Simulation summary

Compound, Symmetry, Case, Theory, Result
orthorhombic CaLaGe₃ (010) surface, "Cmcm, No. 63", -, r²SCAN, work function 2.24 eV
monoclinic Zr(CO₃)(OH)₂, "P2₁, No. 4", "scheme: MBD-FI, parts: layers", HSE06+MBD-FI (on r2SCAN+rVV10's structures), exfoliation energy in HSE06+MBD-FI 87.8 meV/Å²